Calculated properties

compound & method & interface energy [J/m2] \\
\hline
PtSi on Si(111), with segregated Ge & r2SCAN & 0.82 \\
β-Ga2O3(100) contacted by WRh3 & r2SCAN & 2.32 \\